formula  case  method  remark  trap energy ET − EV for the +2/+1 transition, with respect to the a-ZrO2 valence band [eV]  (+2/+1) charge transition level below the CBM of amorphous ZrO2 [eV]  trap energy ET − EV for the +2/+1 transition, with respect to the a-Al2O3 valence band [eV]  (+2/+1) charge transition level below the CBM of amorphous Al2O3 [eV]
interstitial O near the interface of amorphous ZrO2 on amorphous Al2O3  5.3 Å into the amorphous ZrO2 from interface 1, bonded to 1 O + 2 Zr at charge +2, bonded to 3 Zr at charge -2  hybrid DFT (HSE06)  one site in one model; the glass itself may hold the carrier; the defect moves or rebonds away from this site; this method missed its lab check  0.72  4.35  0.74  4.70